Calculated properties

We ran r2SCAN meta-GGA on HfNiSi3 [P2/m] (-1.6% biaxial strain in the (100) plane) and found that its N(E) within ~0.2 eV of EF is 0.168 states/eV per atom, its E_strain is 8.511 meV per atom and its average in-plane stress (tensile positive) is -5.855 GPa. We ran SCAN on Pd2Pt2Al [I4/mmm] (+3% [100] uniaxial strain) and found that its N(E) within ~0.2 eV of EF is 0.955 states/eV per atom. When Ir3Co4 [Immm] (at 9 GPa) is calculated with DFT-LDA, the N(E) within ~0.2 eV of EF is 1.482 states/eV per atom, the spin polarization near the Fermi level is 4.96 % and the largest local spin magnetic moment μ_spin is 0.566 μ_B. When palladium silicide [P-62m] (under biaxial strain of +2% in the (10-10) plane) is calculated with HSE06 hybrid DFT, the N(E) within ~0.2 eV of EF is 0.169 states/eV per atom, the E_strain is 5.232 meV per atom and the average in-plane stress (tensile positive) is 2.722 GPa. We ran optB86b-vdW on CaCuZn2Se4 [I-42m] (remark: doubtful: the average over energy may be far from the value at the Fermi level itself, and can even change the other way) and found that its N(E) within ~0.2 eV of EF is 0.965 states/eV per atom. We ran DFT-LDA on Nb2MnFeIr2Al2 [P-4m2] (-0.75% biaxial strain in the (001) plane) and found that its N(E) within ~0.2 eV of EF is 0.316 states/eV per atom, its spin polarization near the Fermi level is 59.15 %, its largest local spin magnetic moment μ_spin is 1.003 μ_B, its E_strain is 1.550 meV per atom and its average in-plane stress (tensile positive) is -2.501 GPa. We ran DFT (PBEsol) on SrCa4Ag5 [P4/mmm] (-1% biaxial strain in the (001) plane) and found that its N(E) within ~0.2 eV of EF is 0.697 states/eV per atom, its E_strain is 1.274 meV per atom and its average in-plane stress (tensile positive) is -0.770 GPa. When MnPtFeSn [F-43m] (4 GPa) is calculated with DFT (PBEsol), the N(E) within ~0.2 eV of EF is 0.400 states/eV per atom, the mean Fermi speed is 4.729 10⁵ m/s, the spin polarization near the Fermi level is 51.56 % and the largest local spin magnetic moment μ_spin is 3.262 μ_B. When Fe2PdCo6 [C2/m] is calculated with HSE06 hybrid DFT, the N(E) within ~0.2 eV of EF is 0.393 states/eV per atom, the spin polarization near the Fermi level is -46.85 % and the largest local spin magnetic moment μ_spin is 3.309 μ_B. When InAl3As2Bi2 [P3m1] (with the lattice vectors of InAl3As2Sb2) is calculated with r2SCAN meta-GGA, the N(E) within ~0.2 eV of EF is 0.096 states/eV per atom. When Hf5Ru4Co [P4/mmm] is calculated with LDA+SOC, the N(E) within ~0.2 eV of EF is 0.422 states/eV per atom. We ran LAK on TaW4Mo5 [P4/mmm] (remark: doubtful: the k-mesh, or the interpolation on it, may be too coarse) and found that its N(E) within ~0.2 eV of EF is 0.520 states/eV per atom. We ran LAK on Sr2Pd3CuBi4 [P-4m2] and found that its N(E) within ~0.2 eV of EF is 0.425 states/eV per atom. We ran DFT (PBEsol) on Fe3Ni [Cmmm] and found that its N(E) within ~0.2 eV of EF is 1.110 states/eV per atom, its mean Fermi speed is 2.866 10⁵ m/s, its spin polarization near the Fermi level is -6.20 %, its largest local spin magnetic moment μ_spin is 2.359 μ_B, its magnetocrystalline anisotropy energy (positive for an easy axis) is -0.004 meV per atom and its uniaxial magnetocrystalline anisotropy constant Ku (positive for easy axis) is -0.056 MJ/m³. We ran HSE06 hybrid DFT on Pd2Se [P63/mmc] and found that its N(E) within ~0.2 eV of EF is 0.482 states/eV per atom. When Al2Cu [I4/mmm] is calculated with HSE06 hybrid DFT, the N(E) within ~0.2 eV of EF is 0.274 states/eV per atom, the mean Fermi speed is 14.09 10⁵ m/s and the total-energy difference E − E_I4/mcm is 60.43 meV per atom. We ran DFT-LDA on infinite-layer SrCuO2 [P4/mmm] (-1.2% biaxial strain in the (100) plane) and found that its N(E) within ~0.2 eV of EF is 0.174 states/eV per atom, its mean Fermi speed is 6.825 10⁵ m/s, its E_strain is 3.091 meV per atom and its average in-plane stress (tensile positive) is -3.101 GPa. We ran v2-sregTM on CrCo2Te4 [C2/m] and found that its N(E) within ~0.2 eV of EF is 0.372 states/eV per atom, its spin polarization near the Fermi level is 70.80 % and its largest local spin magnetic moment μ_spin is 2.961 μ_B. We ran r2SCAN meta-GGA on CsCl-type TaRu and found that its N(E) within ~0.2 eV of EF is 1.518 states/eV per atom and its mean Fermi speed is 3.471 10⁵ m/s. When Ru2PtCu4Al3 [P3m1] (with the lattice vectors of Co2PtCu4Al3) is calculated with BEEF-vdW, the N(E) within ~0.2 eV of EF is 0.734 states/eV per atom. We ran vdW-DF-cx on TaPtS4 [P2/m] and found that its N(E) within ~0.2 eV of EF is 0.535 states/eV per atom. When Ti7Co [Im-3m] is calculated with r²SCAN+rVV10, the N(E) within ~0.2 eV of EF is 1.780 states/eV per atom. We ran DFT (PBEsol) on FeCo2Ge [P4/mmm] (under biaxial strain of +1.6% in the (001) plane) and found that its N(E) within ~0.2 eV of EF is 0.702 states/eV per atom, its mean Fermi speed is 2.738 10⁵ m/s, its spin polarization near the Fermi level is -48.05 %, its largest local spin magnetic moment μ_spin is 2.747 μ_B, its magnetocrystalline anisotropy energy (positive for an easy axis) is -0.058 meV per atom and its uniaxial magnetocrystalline anisotropy constant Ku (positive for easy axis) is -0.814 MJ/m³. When In2Fe2STe3 [P3m1] is calculated with PBEsol+SOC, the N(E) within ~0.2 eV of EF is 0.527 states/eV per atom, the largest local spin magnetic moment μ_spin is 2.308 μ_B and the largest magnitude of the atomic orbital moment μL is 0.108 μ_B.